Simulation summary

rutile-type ZrO2 by r²SCAN => static εr 34.0 [expt.: ZrO2 (phase not stated): static permittivity 25 (approximate value)]